Simulation summary

Task: estimate the RPBE result for diffusion of the pair of substitutional As and a vacancy on Si sites along the (112)[1-10] symmetric tilt grain boundary in C11b MoSi2 (remark: not checked against measurements).
Answer: defect formation energy at the boundary minus that of the same defect in bulk MoSi2 -1.77 eV